We ran r2SCAN+U on Li3Mn(PO4)2 (C2/c) and found that its atomic volume is 9.9 Å³ per atom.